1. Y7Rh3 (space group No. 186), zirconium substituting for yttrium (Zr_Y) (site 1 of 3), substituted fraction x = 1/28: MS-PBEl (remark: doubtful: it includes the strain energy of another functional's geometry) substitution energy 0.28 eV
2. TaSi2 (space group No. 153), tungsten substituting for silicon (W_Si), substituted fraction x = 1/18: HSE06 hybrid DFT substitution energy 2.76 eV
3. BiTe2Br4 (space group No. 2), selenium substituting for tellurium (Se_Te) (site 2 of 2), substituted fraction x = 1/8: r2SCAN+rVV10 substitution energy 0.03 eV
4. TaZnAl2 (space group P4/mmm), Sn substituting for Ta, 1 in 8: HSE06 hybrid DFT substitution energy 2.49 eV
5. Y3Zn2Ga4 (space group No. 12), zirconium substituting for yttrium (Zr_Y) (site 2 of 2), substituted fraction x = 1/9: r2SCAN meta-GGA substitution energy 0.52 eV
6. Ti2MoPd (space group No. 123), chromium substituting for molybdenum (Cr_Mo), substituted fraction x = 1/8: SevenNet-0 (machine-learned potential) substitution energy 0.22 eV
7. Y4RuIr (space group No. 15), gold substituting for iridium (Au_Ir), substituted fraction x = 1/4: PET-MAD-S 1.6 (machine-learned potential) substitution energy 0.21 eV
8. Mn4RuCo3 (space group No. 47), zinc substituting for cobalt (Zn_Co) (site 1 of 2), substituted fraction x = 1/12: DFT (PBEsol) substitution energy 0.35 eV
9. ZrMo2O8 (space group No. 12), tantalum substituting for molybdenum (Ta_Mo), substituted fraction x = 1/8: rVV10 (remark: doubtful: the cells may differ in a second way, such as a distortion that only some of them made, so their differences needn't come from the stated change) substitution energy -0.18 eV
10. wolframite-type MgWO4 (space group No. 13), bromine substituting for oxygen (Br_O) (next to 1 W), substituted fraction x = 1/16: r2SCAN+D3(BJ) substitution energy 5.10 eV
11. Ag7Al (space group No. 123), germanium substituting for aluminum (Ge_Al), substituted fraction x = 1/4: r2SCAN+rVV10 (remark: doubtful) substitution energy 0.67 eV
12. Hf6RhSn2 (space group No. 189), niobium substituting for hafnium (Nb_Hf) (13-fold site), substituted fraction x = 1/18: MACE-MPA-0 (machine-learned potential) substitution energy 0.52 eV
13. Rb2TlInI4 (space group No. 10), bromine substituting for iodine (Br_I) (next to 2 In, 3 Rb and 1 Tl), substituted fraction x = 1/16: DFT (PBEsol) substitution energy -0.32 eV
14. stannite Cu2HgGeS4 (space group No. 121), titanium substituting for mercury (Ti_Hg), substituted fraction x = 1/5: vdW-DF-C09 (remark: doubtful: it includes the strain energy of another functional's geometry) substitution energy -1.49 eV
15. Mg2Sc3Cu (space group No. 123), lead substituting for magnesium (Pb_Mg), substituted fraction x = 1/8: HSE06 hybrid DFT (remark: doubtful) substitution energy -1.24 eV
16. Sr2TeI2 (space group No. 164), antimony substituting for tellurium (Sb_Te), substituted fraction x = 1/7: r2SCAN+D3(BJ) substitution energy 2.86 eV
17. W3MoS2Te6 (space group No. 25), scandium substituting for tungsten (Sc_W) (site 3 of 3), substituted fraction x = 1/6: MS1 (remark: doubtful: it includes the strain energy of another functional's geometry) substitution energy -0.92 eV
18. MgTi2O4 (space group No. 160), selenium substituting for oxygen (Se_O) (site 4 of 4), substituted fraction x = 1/16: r2SCAN+D3(BJ) (remark: doubtful: it includes the strain energy of another functional's geometry) substitution energy 5.19 eV
19. ScInS2 (space group No. 194), phosphorus substituting for sulfur (P_S), substituted fraction x = 1/16: HSE06 hybrid DFT (remark: doubtful: it includes the strain energy of another functional's geometry) substitution energy 2.32 eV
20. Sc5Te8 (space group No. 12), selenium substituting for tellurium (Se_Te) (site 2 of 3), substituted fraction x = 1/16: WC (remark: doubtful: it includes the strain energy of another functional's geometry) substitution energy -0.77 eV
21. PdAl2 (space group Fm-3m), Co substituting for Pd, 1 in 8: AM05 (remark: doubtful: it includes the strain energy of another functional's geometry) substitution energy 0.82 eV
22. ordered SnS1.5Se0.5, iodine substituting for selenium (I_Se) in a sheet, substituted fraction x = 1/6: HSE06 hybrid DFT (remark: doubtful: it includes the strain energy of another functional's geometry) substitution energy 0.58 eV
23. MgYGe (space group I4/mmm), Al substituting for Ge, 1 in 10: PET-MAD-S 1.6 (machine-learned potential) substitution energy 1.43 eV
24. D88 Ti5Si3, cobalt substituting for silicon (Co_Si), substituted fraction x = 1/12: DFT (PBEsol) (remark: doubtful) substitution energy 2.01 eV
25. SrCu2O2 (space group No. 141), iron substituting for copper (Fe_Cu), substituted fraction x = 1/12: HSE06 hybrid DFT substitution energy -0.15 eV
26. CoSn2 (space group I4/mcm), Cr substituting for Co, 1 in 8: DFT-LDA (remark: doubtful: it includes the strain energy of another functional's geometry) substitution energy 1.33 eV
27. MgV2O6 (space group No. 12), selenium substituting for oxygen (Se_O) (5-fold site), substituted fraction x = 1/36: HSE06 hybrid DFT (remark: doubtful: it includes the strain energy of another functional's geometry) substitution energy 4.05 eV
28. Mg4Zn4S5Te3 (space group P3m1), P substituting for S (site 3 of 5), 1 in 15: r2SCAN+D4 substitution energy 2.20 eV
29. RhPtNiGa (space group No. 216), ruthenium substituting for platinum (Ru_Pt), substituted fraction x = 1/8: MACE-MPA-0 (machine-learned potential) substitution energy 0.81 eV
30. Mg2SiO4 (space group Fd-3m), Mn substituting for Mg, 1 in 16: DFT (PBEsol) substitution energy 3.41 eV
31. In5GaAs4Sb2 (space group Pmm2), Sn substituting for In (site 1 of 5), 1 in 10: N12 (remark: doubtful: it includes the strain energy of another functional's geometry) substitution energy 0.50 eV
32. ordered Cs0.5Na0.5C (space group No. 57), silicon substituting for carbon (Si_C) (5-fold site), substituted fraction x = 1/16: mBEEF (remark: doubtful: it includes the strain energy of another functional's geometry) substitution energy 1.55 eV